Computed values

## orthorhombic In3AlP2Sb2 [Cmm2, orthorhombic]
WC results
computed occupied-unoccupied gap: 0.121 eV

## monoclinic Fr2GeAs2 [C2/c, monoclinic], neutral germanium antisite on the arsenic site, 30-atom cell
DFT-PBEsol results
computed occupied-unoccupied gap: 0.142 eV

## KBr2Cl [Cm], Te substituting for Br (3-fold site), 1 in 16
DD-r2SCANH results
computed occupied-unoccupied gap: 2.811 eV
net magnetic moment of the simulation cell (spin only): 1 μB
maximum atom-resolved spin moment: 0.571 μB

## monoclinic TiSn3SSe7 [Pm, monoclinic], antimony incorporated on the selenium sublattice (site 3 of 7), 1 in 14
HSE06+D3(BJ) results
computed occupied-unoccupied gap: 0.000 eV

## wurtzite CdTe [P6_3mc, hexagonal], germanium incorporated on the tellurium sublattice, 25% Ge
r2SCAN+rVV10 results
computed occupied-unoccupied gap: 0.000 eV

## monoclinic Sn2ZrF8 [C2/m, monoclinic], bismuth incorporated on the tin sublattice, 1 in 6
r2SCAN+rVV10 results
computed occupied-unoccupied gap: 1.724 eV

## rhombohedral GaAl6P4As3 [R3m, rhombohedral], neutral hydrogen at an interstitial site, 42-atom cell
DFT (r2SCAN) results
computed occupied-unoccupied gap: 0.000 eV

## In5AlAs4Sb2 [P3m1], neutral In-on-As antisite (site 2 of 4), 36-atom cell
hybrid DFT (HSE06) results
remark: doubtful: a hybrid seldom loses a moment, so this one has probably kept a false state from its start
computed occupied-unoccupied gap: 0.000 eV
net magnetic moment of the simulation cell (spin only): 0.000 μB
maximum atom-resolved spin moment: 0.000 μB